When Hf$_3$Zr$_2$N$_5$ (R$\bar{3}$m, #166) is calculated with PBE, the unit-cell parameter a is 3.230 Å and the lattice constant c is 39.55 Å.